Computed values

Q: What does PBE0-D3(BJ)//ωB97X-D3(BJ) give for dissociative electron ionisation of an isolated Sb(CF3)Cl2 molecule into SbCl2⁺, neutral CF3 and 2 outgoing electrons (remark: not checked against measurements)?
A: The E_th (thermochemical, 0 K) is 10.47 eV.

Task: estimate the PBE0-D3(BJ)//ωB97X-D3(BJ) result for the gas-phase dissociative ionization e⁻ + BMe(OiPr) → B(OiPr)⁺ + CH3 + 2 e⁻ (remark: not checked against measurements).
Answer: E_th (thermochemical, 0 K) 11.00 eV

Task: estimate the transition-state theory with Eckart tunneling on PBE0-D3(BJ)//ωB97X-D3(BJ) result for the gas-phase abstraction reaction of BBr3 with SiCl3 to give BBr2 and SiBrCl3.
Answer: log₁₀[k_∞(100 °C)/(cm³ molec⁻¹ s⁻¹)] -20.5, log₁₀[k_∞(200 °C)/(cm³ molec⁻¹ s⁻¹)] -19.4, log₁₀[k_∞(300 °C)/(cm³ molec⁻¹ s⁻¹)] -18.6 and log₁₀[k_∞(400 °C)/(cm³ molec⁻¹ s⁻¹)] -18.1

Q: What does PBE0-D3(BJ) on r2SCAN+rVV10 geometries give for the reaction Si-N + CH3OH → Si-OCH3 + H-N of one molecule with one Si-N bond in hydrogenated silicon nitride glass (SiN:H, H atomic fraction 20%) represented by Si44N62H26 (at one 1.79 Å bond picked for a low transition state and for a low product, with the attacked Si bonded to 1 H and 3 N, and the leaving N to 1 H and 2 Si at angles of 109° and 136° to the bond) (remark: the glass is a bond-switching model; the molecule falls apart with next to no barrier)?
A: The computed product-state energy gap of the cell at the Gamma point is 5.98 eV.

Q: What does r2SCAN+rVV10 give for a single Mo adatom on one layer of pseudomorphic Pt on W(110) (remark: functionals disagree on its spin; the added element's arrangement is assumed)?
A: The energy change on exchange with a surface atom is -1.339 eV.

Q: What does LDA give for polar Pca2₁ HfO2 containing Ba on 3.12% of cation sites together with compensating O-site vacancies on 1.56% of O sites ((001) thin film, in-plane biaxial strain -1%, one Hf31BaO63 quasirandom supercell, homogeneous ferroelectric switching along the Pbcm path in which O²⁻ penetrates the cation planes) (remark: the same calculation in r2SCAN+rVV10 missed its lab check; real films switch at far lower fields)?
A: The intrinsic E_c from the steepest slope of the path (forward) is 23.5 MV/cm and the E_c,int from the path's maximum slope, backward direction is 20.8 MV/cm.

Task: estimate the HSE06 on r2SCAN geometries result for a Ga atom (bonded to 5 O; 2.58 Å from the defect) at interstitial H (charge -1; as a hydroxyl; nearest metals Ga at 2.2 Å, Ga at 2.3 Å, Ga at 2.6 Å, Zn at 2.7 Å and Ga at 2.8 Å) in amorphous InGaZnO4 cooled from the melt at 270 K/ps (remark: such values missed their lab check; a learned potential made the glass; metals trap two of the electrons, and in HSE06 such forms are almost never as stable as charge +1; includes a lasting rearrangement of the glass).
Answer: NQCC C_Q for Ga-71 -22.4 MHz

Q: What does transition-state theory on r2SCAN+rVV10 give for one NH3 molecule in fluorinated silicate glass (SiOF) containing 7 at.% F (Si36F8O68 cell) (at one supercell's bottleneck, with a closest H–F contact of 1.89 Å and its centre 2.37 Å from the nearest atom of the empty host) (remark: not checked against measurements; the glass is a bond-switching model; uncertain by an order of magnitude or more; a real film may be far more permeable)?
A: The log10 P at 200 °C for that cell (dilute-gas permeability P in mol/(m·s·Pa)) is -15.5, the log10 P at 400 °C for that cell (dilute-gas permeability P in mol/(m·s·Pa)) is -15.3 and the log10 P at 900 °C for that cell (dilute-gas permeability P in mol/(m·s·Pa)) is -14.9.

Task: estimate the r2SCAN+rVV10 result for an inhibitor layer of butanal (bound by butanal → C4H7O* + ½ H2) on bare TiN(100) (1.78 nm² cell) (remark: this method missed its lab check on layers' densities and losses).
Answer: mean reaction energy of the molecules added between 4.5 and 5 per nm² -1.00 eV, mean reaction energy of the molecules added between 5 and 5.6 per nm² -1.07 eV and mean reaction energy of the molecules added between 5.6 and 6.2 per nm² -0.45 eV

Task: estimate the RPBE//rev-vdW-DF2 result for cyclo[CH2CH2CH2CHCH] adsorbed on Ni/Si-terminated NiSi(010) (axes b < a < c) (remark: the same calculation in rev-vdW-DF2 missed its lab check on binding energies).
Answer: harmonic ΔG_ads at 200 °C, 10 Pa 0.57 eV, harmonic ΔG_ads at 300 °C, 10 Pa 0.85 eV and harmonic ΔG_ads at 400 °C, 10 Pa 1.13 eV

Q: What does optB88-vdW//rev-vdW-DF2 give for atomic H adsorbed on Al-terminated RuAl(100) precovered with 13.0 F per nm² (1.07 nm² cell) (remark: the same calculation in rev-vdW-DF2 missed its lab check on clean surfaces; the surface itself rearranges)?
A: The formation energy with H2(g) as the reference state is -0.33 eV and the change in adsorption energy relative to the clean surface (positive = weaker binding) is -0.08 eV.

Q: What does PBE0-D3(BJ)/SMD//B3LYP-D4 give for aqueous Si–N cleavage of the SiF3-NHSiH3 cluster model of SiN_x with water as the reactant and NH3 as the promoter (3 additional explicit H₂O, etchant at 1 mol L⁻¹, associative reaction path) (remark: this method missed its lab check; in ωB97M-V/SMD it lies below a neighboring minimum, so is no barrier from that side)?
A: The free energy of the second transition state (2 hydrogen transfers) with respect to the isolated reactants at 25 °C is -0.8 kJ mol⁻¹, the free energy of the H-transfer transition state TS4 relative to the isolated reactants at 25 °C is -18.8 kJ mol⁻¹ and the Gibbs energy change from the separated reactants to the fifth transition state (Si–N bond rupture) at 25 °C is -11.4 kJ mol⁻¹.

Task: estimate the HSE06 band edges on the r2SCAN+rVV10 line-up result for a zero-bias (short-circuit) wurtzite AlN(0001) capacitor with two RuO2-terminated SrRuO3(001) contacts (8 cation planes thick, cubic perovskite SrRuO3 strained to fit the film, single domain) (remark: this method missed its lab check; an electrode reconstructed; an interface reacted; sensitive to spin).
Answer: Φ_n (P pointing away from the interface) 3.35 eV, conduction-band offset from the electrode Fermi level (P toward the interface) 2.46 eV, Schottky barrier for holes Φ_Bp (P away from the contact) 2.30 eV and hole Schottky barrier height with polarization pointing toward the interface 3.19 eV

Q: What does r2SCAN+rVV10 give for the reaction O-SiH(NMe2)2* + N2O → O-Si(NMe2)2(OH)* + N2 (oxidant's insertion; following O-H* + SiH(NMe2)3 → O-SiH(NMe2)2* + HNMe2; the grafted Si is bonded to one O of the surface) on SiO2(101) surface (α-cristobalite) bearing 4.9 OH/nm² as single silanols (cell cross-section 1.63 nm² parallel to the surface)?
A: The d(Si–O) at the TS (bond formed) is 2.72 Å, the d(H–O) at the TS (bond formed) is 1.42 Å, the transition-state interatomic distance of the Si–H bond broken in the reaction is 1.58 Å, the transition-state interatomic distance of the O–N bond broken in the reaction is 1.52 Å and the lower bound on the size of the imaginary frequency along the reaction coordinate at the TS is 957 1/cm.

Task: estimate the PBEsol result for Σ3 (111)[1-10] symmetric tilt grain boundary of CsCl-structured NiAl with substitutional Mn on Al sites (7.04 solute atoms/nm²).
Answer: Mn impurity moment 3.40 Bohr magnetons

Task: estimate the PBEsol result for the (7 7 5) facet of cubic Ir (iridium) (space group No. 225) (stepped surface with (111) terraces, unreconstructed) (remark: not checked against measurements).
Answer: surface energy per unit area 2.89 J/m2